1. 2×1-reconstructed Si0.5Ge0.5(100) with one H on each dimer atom, modified by H-to-Cl replacement at 3.3 per nm², recoil ejection of SiCl from the surface, 9.558 eV outward normal kick, whole SiCl moiety, anchored by 2 Si-Si and 1 Si-Ge back-bonds, Si 2.00 Å below the highest atom, 1.22 nm² cell, 0 K, 1 trajectory: r2SCAN molecular dynamics magnetization integrated over the atomic spheres of the SiCl at 9.69 fs 0.00 μ_B, magnetization integrated over the atomic spheres of the SiCl at 20.1 fs 0.00 μ_B, magnetization integrated over the atomic spheres of the SiCl at 33.47 fs 0.00 μ_B, magnetization integrated over the atomic spheres of the SiCl at 48.68 fs 0.00 μ_B, magnetization integrated over the atomic spheres of the SiCl at 64.08 fs 0.04 μ_B, magnetization integrated over the atomic spheres of the SiCl at 86.08 fs 0.00 μ_B